{"formula": "W₃V₈Ta", "sg": "P3m1", "xc": "r2SCAN meta-GGA", "interband part of Im ε(ω) at a photon energy of 3 eV": 21, "interband part of Im ε(ω) at a photon energy of 5 eV": 20}
{"formula": "Tl2MoI6", "sg": "R-3", "xc": "r2SCAN+U+rVV10", "magnetisation μ_0M [T]": 0.068, "Fermi-level spin polarization [%]": 94}
{"formula": "Tl3CeCl7", "sg": "Cm", "xc": "r2SCAN+rVV10", "calculated lowest direct energy gap with spin–orbit effects [eV]": 0.93}
{"formula": "Ca2Pt4ZnSn3", "sg": "P-4m2", "xc": "r2SCAN meta-GGA", "density of states at the Fermi energy [per eV per atom]": 0.54}